When Pd replacing Nb (Pd<sub>Nb</sub>) in fergusonite lanthanum orthoniobate (No. 15) (1 out of 4) is calculated with r2SCAN, the lattice constant a is 7.191 Å, the lattice constant b is 11.40 Å, the lattice constant c is 5.134 Å, the mean distance from the doped site to its 4 nearest neighbours is 1.940 Å and the change in volume per atom is -1.787 %. When Ti2TaAl3 (Cmmm) is calculated with r2SCAN, the density of states within about 0.4 eV of the Fermi level is 0.610 states/eV per atom. When the tetragonal ScAuAg(110) surface (No. 123) (film 5.0 angstroms in thickness) is calculated with r2SCAN, the work function is 3.88 eV. When the tetragonal RhNi<sub>4</sub>(110) surface (No. 139) (film 5.4 angstroms in thickness) is calculated with r2SCAN, the work function is 4.89 eV.